Relaxed structures from a DFT study of F on As's site in GaAs (F-43m)

They can include metastable forms and reference structures, such as a clean host or a free molecule. Learned potentials proposed many of the starting structures, and made any amorphous part.

A periodic cell (As107FGa108), relaxed in HSE06:
216
Lattice="0 0 -17.0037 17.0042 0 0 0 -17.0043 0" pbc="T T T"
Ga 2.88 -14.102 -16.961
Ga 5.694 -11.315 -16.999
Ga 2.844 -8.516 -16.997
Ga 8.527 -8.495 -17.001
Ga 14.158 -8.517 -17.002
Ga 5.695 -5.7 -16.993
Ga 16.992 -5.736 -16.988
Ga 14.229 -2.783 -16.991
As 15.811 -1.32 -15.812
As 4.15 -1.437 -15.691
As 1.438 -15.551 -15.624
As 7.066 -15.601 -15.593
As 12.777 -15.595 -15.602
As 9.92 -12.772 -15.588
As 4.285 -12.698 -15.556
As 15.59 -12.741 -15.59
As 1.419 -9.92 -15.58
As 7.11 -9.906 -15.58
As 12.742 -9.929 -15.584
As 4.261 -7.099 -15.58
As 9.934 -7.062 -15.588
As 15.568 -7.117 -15.567
As 7.083 -4.247 -15.594
As 12.785 -4.22 -15.598
As 9.923 -1.414 -15.593
As 1.378 -4.323 -15.549
Ga 14.294 -0.016 -14.292
Ga 2.812 -16.995 -14.208
Ga 0.003 -14.17 -14.191
Ga 5.673 -14.168 -14.168
Ga 11.349 -14.188 -14.175
Ga 8.513 -11.344 -14.168
Ga 14.168 -11.338 -14.167
Ga -0.001 -8.517 -14.156
Ga 5.684 -8.505 -14.157
Ga 11.338 -8.495 -14.17
Ga 8.508 -5.654 -14.167
Ga 14.172 -5.656 -14.171
Ga 5.615 -2.831 -14.226
Ga 11.356 -2.821 -14.176
Ga 16.99 -2.784 -14.228
Ga 8.495 -0.004 -14.179
Ga 2.841 -11.315 -14.147
Ga 2.848 -5.7 -14.146
As 4.248 -15.601 -12.775
As 9.92 -15.598 -12.759
As 15.603 -15.594 -12.777
As 1.423 -12.759 -12.761
As 12.754 -12.762 -12.754
As 9.923 -9.917 -12.753
As 12.755 -7.076 -12.755
As 4.247 -4.247 -12.758
As 9.929 -4.234 -12.757
As 15.598 -4.221 -12.784
As 1.418 -1.414 -12.774
As 7.054 -1.425 -12.787
As 12.817 -1.394 -12.817
As 7.093 -12.758 -12.748
As 4.26 -9.906 -12.731
As 15.585 -9.929 -12.742
As 1.414 -7.096 -12.739
As 7.093 -7.073 -12.748
Ga 0.002 -5.643 -11.352
Ga 14.177 -2.822 -11.355
Ga 11.363 -0.008 -11.363
Ga 2.836 -14.184 -11.347
Ga 8.508 -14.179 -11.332
Ga 14.175 -14.188 -11.348
Ga 0.003 -11.353 -11.335
Ga 5.673 -11.344 -11.327
Ga 11.34 -11.339 -11.338
Ga 2.84 -8.495 -11.314
Ga 8.506 -8.501 -11.335
Ga 14.171 -8.495 -11.336
Ga 5.674 -5.654 -11.333
Ga 11.337 -5.66 -11.336
Ga 2.831 -2.823 -11.343
Ga 8.493 -2.826 -11.348
Ga 0.008 -0.002 -11.347
Ga 5.662 -0.004 -11.346
As 1.418 -15.593 -9.92
As 7.082 -15.598 -9.921
As 12.759 -15.598 -9.921
As 4.253 -12.772 -9.921
As 9.921 -12.755 -9.92
As 15.589 -12.772 -9.921
As 1.419 -9.929 -9.921
As 7.087 -9.917 -9.917
As 12.754 -9.917 -9.923
As 4.253 -7.062 -9.907
As 9.921 -7.079 -9.92
As 15.589 -7.063 -9.932
As 1.418 -4.238 -9.921
As 7.084 -4.234 -9.912
As 12.757 -4.235 -9.929
As 4.248 -1.414 -9.918
As 9.92 -1.41 -9.921
As 15.592 -1.414 -9.924
Ga 0.002 -14.184 -8.494
Ga 5.666 -14.188 -8.492
Ga 11.333 -14.179 -8.507
Ga 2.835 -11.352 -8.506
Ga 8.502 -11.339 -8.501
Ga 14.169 -11.344 -8.513
Ga 5.671 -8.495 -8.503
Ga 11.336 -8.501 -8.505
Ga 17.002 -8.496 -8.525
Ga 8.504 -5.66 -8.504
Ga 14.168 -5.654 -8.507
Ga 2.835 -5.642 -8.487
Ga 0.006 -2.823 -8.498
Ga 5.664 -2.821 -8.485
Ga 11.347 -2.826 -8.494
Ga 2.829 -0.002 -8.493
Ga 8.478 -0.008 -8.477
Ga 14.179 -0.004 -8.495
As 4.238 -15.595 -7.064
As 9.92 -15.598 -7.082
As 15.592 -15.601 -7.067
As 1.414 -12.758 -7.081
As 7.087 -12.762 -7.087
As 12.748 -12.758 -7.093
As 4.257 -9.929 -7.099
As 9.918 -9.917 -7.087
As 15.581 -9.908 -7.108
As 1.423 -7.095 -7.1
As 7.086 -7.076 -7.086
As 12.749 -7.074 -7.092
As 4.243 -4.22 -7.056
As 9.912 -4.235 -7.084
As 15.594 -4.246 -7.082
As 1.417 -1.414 -7.068
As 12.785 -1.426 -7.056
As 7.024 -1.394 -7.024
Ga 2.835 -14.168 -5.651
Ga 8.493 -14.188 -5.666
Ga 14.168 -14.168 -5.673
Ga 5.674 -11.338 -5.673
Ga 11.328 -11.344 -5.672
Ga 17.001 -11.317 -5.692
Ga 2.839 -8.517 -5.683
Ga 8.505 -8.495 -5.67
Ga 14.159 -8.505 -5.682
Ga 5.67 -5.656 -5.669
Ga 11.334 -5.654 -5.673
Ga 16.994 -5.698 -5.691
Ga 8.486 -2.822 -5.664
Ga 11.346 -0.004 -5.662
Ga 0.022 -16.996 -5.633
Ga 2.85 -2.783 -5.612
Ga 14.226 -2.831 -5.615
Ga 5.548 -0.016 -5.547
As 9.92 -12.771 -4.253
As 4.251 -12.741 -4.251
As 15.558 -12.701 -4.283
As 1.418 -9.92 -4.261
As 7.099 -9.929 -4.256
As 12.733 -9.908 -4.26
As 4.273 -7.117 -4.273
As 9.909 -7.063 -4.253
As 15.581 -7.099 -4.26
As 1.461 -4.321 -4.287
As 1.399 -15.553 -4.221
As 7.064 -15.594 -4.238
As 12.774 -15.601 -4.249
As 7.056 -4.221 -4.243
As 12.759 -4.246 -4.247
As 9.917 -1.414 -4.249
As 15.691 -1.439 -4.15
As 4.029 -1.32 -4.03
Ga 16.963 -14.107 -2.878
Ga 5.613 -2.784 -2.851
Ga 14.207 -16.996 -2.814
Ga 5.65 -14.169 -2.834
Ga 11.347 -14.184 -2.835
Ga 8.506 -11.352 -2.834
Ga 2.831 -11.332 -2.83
Ga 14.149 -11.317 -2.84
Ga 5.685 -8.517 -2.837
Ga 11.316 -8.496 -2.839
Ga 16.999 -8.516 -2.842
Ga 2.852 -5.736 -2.849
Ga 14.15 -5.698 -2.847
Ga 8.488 -5.643 -2.834
Ga 0.028 -3.062 -2.809
Ga 11.343 -2.823 -2.831
Ga 8.494 -0.002 -2.829
Ga 2.411 -16.919 -2.414
As 4.292 -4.323 -1.459
As 4.217 -15.551 -1.398
As 9.921 -15.593 -1.419
As 15.619 -15.552 -1.438
As 7.08 -12.759 -1.414
As 12.76 -12.758 -1.422
As 1.418 -12.748 -1.419
As 4.261 -9.92 -1.418
As 9.92 -9.928 -1.418
As 15.58 -9.92 -1.418
As 1.419 -7.114 -1.418
As 7.102 -7.096 -1.423
As 12.741 -7.095 -1.413
As 15.554 -4.321 -1.375
As 9.92 -4.238 -1.419
F 1.425 -2.594 -1.412
As 7.067 -1.414 -1.419
As 12.773 -1.414 -1.42
Ga 0.422 -16.92 -0.426
Ga 5.633 -16.995 -0.024
Ga 8.494 -14.184 -0.001
Ga 14.19 -14.168 -0.002
Ga 11.335 -11.352 -0.002
Ga 0.007 -11.332 -0.006
Ga 11.354 -5.642 -0.002
Ga 2.813 -3.067 -0.024
Ga 8.498 -2.823 -0.006
Ga 11.347 -0.002 -0.008
